| Compound | Symmetry | System | Theory | Total net spin on gallium atoms [electrons] | Total net spin on oxygen atoms [electrons] | Total net spin on technetium atoms [electrons] |
|---|---|---|---|---|---|---|
| β-Ga₂O₃ | C2/m | Tc dopant on a Ga site, charge +3, spin 1/2, on the Ga site with 4 O at a mean 1.84 Å, about Cs symmetry | PBEsol on HSE06 geometries | 0.04 | 0.34 | 0.62 |